First-principles data

Calculations on Co replacing Si at the (114)[11̄0] STGB in C11b MoSi₂ (substituting for Si 0.2 Å from the boundary plane, one solute atom per 0.81 nm²) with r2SCAN meta-GGA (remark: not checked against measurements) yield a segregation energy relative to a substitutional site in bulk MoSi₂ (negative = favorable segregation) of -2.69 eV.